{"compound": "YAgO2", "space_group": "P63/mmc", "system": "at 8 GPa", "method": "r2SCAN meta-GGA", "static dielectric constant ε0": 9.3}
{"compound": "Al2Te5", "space_group": "I4/m", "method": "PBEsol+D3(BJ)-ATM", "static dielectric constant ε0": 23.7}
{"compound": "Ca4N2ClI", "space_group": "R-3m, #166", "method": "DFT (PBEsol)", "static dielectric constant ε0": 14.3}
{"compound": "MgO", "space_group": "Fm-3m, #225", "method": "DFT-LDA", "static dielectric constant ε0": 9.3, "lab value": "static permittivity = 9.8 (periclase)"}
{"compound": "Hf4PdPt3Ge4", "space_group": "P-43m, #215", "method": "DFT (PBEsol)", "remark": "doubtful", "static dielectric constant ε0": 20.6}
{"compound": "CsHF", "space_group": "C2/m, #12", "system": "ε_[100] = -0.75%, uniaxial", "method": "r2SCAN meta-GGA", "static dielectric constant ε0": 5.5}
{"compound": "BeLi2Br4", "space_group": "I-42m, #121", "method": "DFT (PBEsol)", "static dielectric constant ε0": 4.8}
{"compound": "BaLuCuSe3", "space_group": "Cmcm, #63", "method": "DFT (PBEsol)", "remark": "doubtful", "static dielectric constant ε0": 16.2}
{"compound": "Tl2PbGeBr6", "space_group": "R3", "method": "DFT (PBEsol)", "static dielectric constant ε0": 47.6}
{"compound": "Na6Ga2As3P", "space_group": "Cm", "system": "on the lattice of Na6Al2As3P", "method": "DFT (PBEsol)", "remark": "doubtful", "static dielectric constant ε0": 19.7}
{"compound": "K2PtSe2", "space_group": "Immm", "method": "r2SCAN meta-GGA", "static dielectric constant ε0": 9.0}
{"compound": "Bi3O4Br", "space_group": "P4/mmm, #123", "method": "DFT (PBEsol)", "static dielectric constant ε0": 34.1}
{"compound": "Cs2Na2OIBr", "space_group": "I4mm", "method": "r2SCAN meta-GGA", "static dielectric constant ε0": 8.0}
{"compound": "In3GaTeS3", "space_group": "Pm, #6", "system": "+1.5% (001) biaxial strain", "method": "DFT (PBEsol)", "remark": "doubtful", "static dielectric constant ε0": 22.9}
{"compound": "CdZn3S4", "space_group": "Amm2, #38", "method": "DFT (PBEsol)", "static dielectric constant ε0": 9.4}
{"compound": "Cs2K2ZnP2", "space_group": "R-3m", "system": "+1.5% biaxial strain in the (11-20) plane", "method": "r2SCAN meta-GGA", "static dielectric constant ε0": 9.1}
{"compound": "BeO", "space_group": "P4_2/mnm, #136", "system": "ε_[100] = +3%, uniaxial", "method": "DFT-LDA", "static dielectric constant ε0": 6.8, "lab value": "unstrained BeO (P63mc): static permittivity = 6.7 (at 1 GHz)"}
{"compound": "NaInTiF6", "space_group": "P312, #149", "method": "DFT (PBEsol)", "static dielectric constant ε0": 14.1}
{"compound": "CsAuCdSe2", "space_group": "Cmme, #67", "method": "r2SCAN meta-GGA", "static dielectric constant ε0": 10.2}
{"compound": "AgHgPS4", "space_group": "Pc, #7", "method": "r2SCAN meta-GGA", "static dielectric constant ε0": 13.2}
{"compound": "Cs4BeAs2", "space_group": "R-3m, #166", "method": "DFT (PBEsol)", "remark": "doubtful", "static dielectric constant ε0": 9.3}
{"compound": "Cu2Al2SeS3", "space_group": "Pm, #6", "method": "r2SCAN meta-GGA", "static dielectric constant ε0": 5.5}
{"compound": "InSnF5", "space_group": "Immm", "system": "-0.75% biaxial strain in the (001) plane", "method": "DFT (PBEsol)", "static dielectric constant ε0": 10.6}
{"compound": "alpha-AgGaO2", "space_group": "R-3m, #166", "method": "DFT (PBEsol)", "remark": "doubtful", "static dielectric constant ε0": 11.4}
{"compound": "CaZnSi2N4", "space_group": "I-4, #82", "method": "r2SCAN meta-GGA", "static dielectric constant ε0": 12.0}
{"compound": "In2Al3As3P2", "space_group": "R3m, #160", "system": "under biaxial strain of +1% in the (0001) plane, other dimensions fixed", "method": "r2SCAN meta-GGA", "static dielectric constant ε0": 11.4}
{"compound": "InGaZnO4", "space_group": "R3m, #160", "system": "ε_[1-100] = -1.5%, uniaxial", "method": "r2SCAN meta-GGA", "static dielectric constant ε0": 10.5}
{"compound": "BaCF", "space_group": "C2/m, #12", "method": "r2SCAN+D3(BJ)-ATM", "static dielectric constant ε0": 8.2}
{"compound": "PdTl2F6", "space_group": "Fm-3m, #225", "system": "ε_[110] = -0.75%, uniaxial", "method": "r2SCAN meta-GGA", "static dielectric constant ε0": 12.4}
{"compound": "Ruddlesden-Popper Ba2ZrO4", "space_group": "I4/mmm, #139", "system": "under 12 GPa", "method": "r2SCAN meta-GGA", "static dielectric constant ε0": 24.6}
{"compound": "K2LaYO4", "space_group": "P2/m", "method": "r2SCAN+D3(BJ)", "static dielectric constant ε0": 15.4}
{"compound": "ScInN2", "space_group": "P-4m2, #115", "method": "DFT (PBEsol)", "static dielectric constant ε0": 12.3}